Calculated properties

crystal, system, method, remark, result
amorphous In-Ga mixed oxide with a molar In-to-Ga ratio of 2:1, "O atom (bonded to 2 In and 1 Ga; 3.64 Å from the defect) at interstitial H (charge +1; as a hydroxyl; nearest metals Ga at 2.3 Å, In at 2.4 Å, Ga at 2.6 Å, In at 3.0 Å and In at 3.4 Å)", r2SCAN meta-GGA, "not checked against measurements; a learned potential made the glass; without the cell's charged background, about 0.2 eV higher per unit of positive charge; with the core hole its sign may differ", initial-state oxygen 1s core-electron binding energy minus its mean value in the film without defects -0.29 eV; defect-induced initial-state shift in the O 1s binding energy of the same atom 0.09 eV
"scission of the silicon–oxygen bond of Si(OH)3-OC2H5, a cluster model of deposited SiO2, by H3PO4 in water", "3 further explicit waters, etchant at 1 mol/L, associative path", ωB97M-V/SMD//B3LYP-D4, this method missed its lab check, "complexation free energy at 25 °C (reactant complex minus separated reactants) 9.4 kJ mol⁻¹; ΔG‡(TS1) vs. separated reactants (Si–O formation + H transfer, 25 °C) 63.7 kJ mol⁻¹; Gibbs free energy change for forming the intermediate adduct from the separated reactants at 25 °C 49.9 kJ mol⁻¹; Gibbs free energy of TS2 (Si–O bond cleavage) relative to the separated reactants at 25 °C 60.4 kJ mol⁻¹; relative free energy of the product complex (PC) at 25 °C, with the sum of the isolated reactants set to zero 10.5 kJ mol⁻¹"
W_Ti-doped cubic SrTiO3 (Pm-3m) at 3.7% Ti-site occupancy (6.2×10^20 cm^-3), "periodic array of neutral dopants, at the undoped r2SCAN lattice, no spin-orbit coupling", LAK on r2SCAN geometries, the same calculation in HSE06 missed its lab check, calculated doping-induced change in the separation of the host-like conduction and valence band edges 0.026 eV
R-type (parallel) bilayer GaS with the stacking sequence AbbA BccB, "at -2% biaxial strain, sites lettered from the bottom, anions in capitals", optB86b-vdW, not checked against measurements, interlayer gap Δz between the interfacial atomic planes 3.156 Å; electrostatic potential of the top vacuum region relative to the bottom one -17.1 mV; rigid-layer shear mode frequency 15.5 cm^-1; rigid-layer compressional mode frequency 29.9 cm^-1; change in average atomic-site electrostatic potential from the bottom layer to the top layer -16.9 mV
monoclinic gallia, "Si–Ti complex (SiGa–TiGa), charge +1, spin 1/2, on the Ga site with 4 O at a mean 1.84 Å and the Ga site with 6 O at a mean 2.00 Å, about Cs symmetry, nucleus: Ti with 6 O at 1.96 to 2.14 Å, part of the defect and with the most spin", DD-PBE0 on HSE06 geometries, not checked against measurements, ⁴⁷Ti QCC 46.8 MHz
"initially clean, siloxane-terminated α-quartz SiO2(0001) with 1.4 O/nm² replaced by F (2 F per O)", "removal of one surface atom as SiF4(g), 1.44 nm² cell", RPBE//r2SCAN+rVV10, not checked against measurements; an upper bound, "ΔE_rem (minimum over sites found, any ligands supplied by the surface) 4.50 eV"
the gas-phase ligand exchange SnCl4 + GeH4 → SnHCl3 + GeH3Cl, -, transition-state theory with Eckart tunneling on ωB97M-V//ωB97X-D3(BJ), not checked against measurements, log₁₀ of the second-order rate constant (cm³ molecule⁻¹ s⁻¹) in the infinite-pressure limit at 100 °C -33.3; log₁₀ of the second-order rate constant (cm³ molecule⁻¹ s⁻¹) in the infinite-pressure limit at 200 °C -28.9; log₁₀ of the second-order rate constant (cm³ molecule⁻¹ s⁻¹) in the infinite-pressure limit at 300 °C -26.0; log₁₀ of the second-order rate constant (cm³ molecule⁻¹ s⁻¹) in the infinite-pressure limit at 400 °C -24.0
amorphous Y2Si2O7, "reaction Si-O + HF → Si-F + H-O of one molecule with one Si-O bond, at one 1.64 Å bond picked as typical, with the attacked Si bonded to 4 O, and the leaving O to 2 Si at an angle of 134° to the bond", transition-state theory on r2SCAN+rVV10, "not checked against measurements; a learned potential made the glass; other bonds change too; may be several orders of magnitude too high; the search is unsure in glasses with a metal; includes the molecule's move from another atom, where it may react more easily; rough, as the saddle's unstable mode wasn't resolved; leaves out any barrier to the bond's final parting; no tunnelling or back reaction", "log10 rate coefficient (s⁻¹, molecule already at the bond, 25 °C) 10.3"